DFT results

Formula	Symmetry	Case	Method	Remark	Result
Mn2Ga2Se5	P-3m1	2D sheet, 1L	SevenNet-0 (machine-learned potential)	not the ground state; doubtful: it includes the strain energy of another functional's geometry	ΔEf -0.52 eV per atom
fergusonite GdNbO4	-	substitutional N impurity at the O site (N_O) (3-fold site), 1/16 substitution	r²SCAN50	doubtful: the run may have ended in a false, metastable or unconverged electronic or spin state	total spin magnetic moment of the cell 29 Bohr magnetons
PtZn7	Fm-3m	neutral antisite Zn on the Pt sublattice (Zn_Pt), 32-atom supercell	r²SCAN+rVV10	-	average DOS within approximately ±0.4 eV of the Fermi level 0.282 states/eV per atom
Ca2LaAg2Ge2	-	(11-20) film, about 11 Å thick (on the ordered crystal's own axes)	HSEsol	-	computed electronic band gap 0.00 eV
Ti2Rh	I4/mmm	substitutional Sb impurity at the Ti site (Sb_Ti), dopant: Sb, 25%	r2SCAN meta-GGA	-	average DOS within approximately ±0.4 eV of the Fermi level 0.672 states/eV per atom
In3Ga2As4Sb	Cm	-	PBEsol+D3	-	computed electronic band gap 0.00 eV
BeCdHgS3	P3m1	(11-20) surface, 3.9 Å film	GGA-PBEsol	-	ionization potential 6.13 eV
Mo2ReS4Se2	Cm	2D sheet, 1L	MS0	doubtful: it includes the strain energy of another functional's geometry	ΔEf -0.54 eV per atom
Pt4Cu3Al3	P3m1	neutral Pt vacancy (next to 4 Al and 4 Cu), 30-atom cell	r2SCAN meta-GGA	-	mean outward displacement of first-shell atoms from the defect site -0.081 Å; maximum atomic displacement in the host lattice 0.281 Å
Ca5Au4Ge	P4/mmm	(110) face, 7.5 Å thick film	optB88-vdW	-	E_vac − EF 3.28 eV
Ir2Si	Pnma	substitutional Fe impurity at the Si site (Fe_Si), 1/8 substitution	r²SCAN+rVV10	doubtful: it includes the strain energy of another functional's geometry	energy of substitution 1.49 eV
L10 CoPt	P4/mmm	Ga substituting for Pt, 1 in 16	r²SCAN+rVV10	-	average DOS within approximately ±0.4 eV of the Fermi level 0.801 states/eV per atom; DOS spin polarization near EF -64.87 %; total spin magnetic moment of the cell 38.33 Bohr magnetons; max. atomic spin moment ms 2.171 Bohr magnetons
ThCo2P2	P4/nmm	substitutional Sb impurity at the P site (Sb_P) (4-fold site), 1/12 substitution	r²SCAN+rVV10	doubtful: it includes the strain energy of another functional's geometry	energy of substitution 2.50 eV
L12 NbRu3	-	-	AM05	-	average DOS within approximately ±0.4 eV of the Fermi level 1.115 states/eV per atom
NbGe2	P3_212	substitutional Au impurity at the Ge site (Au_Ge), 1/18 substitution	r2SCAN meta-GGA	-	cell parameter a 4.985 Å; c lattice constant 6.820 Å; mean distance between the dopant and its 10 nearest neighbours 2.813 Å; relative change in volume per atom 0.935 %
Ba2Mg17	R-3m	neutral Ba vacancy, 38-atom cell, Ba-rich	mBEEF	doubtful: it includes the strain energy of another functional's geometry	formation enthalpy 2.79 eV